Simulation summary

formula  symmetry  case  functional  directional harmonic mean hole mass ⟨1/mh*⟩⁻¹ [mₑ]  elastic strain energy [meV per atom]  mean in-plane stress σ∥ (positive = tensile) [GPa]
monoclinic Ge3O8Si  C2, monoclinic  -2.4% (010) biaxial strain, out-of-plane dimension fixed  PBE  2.761  3.382  -1.250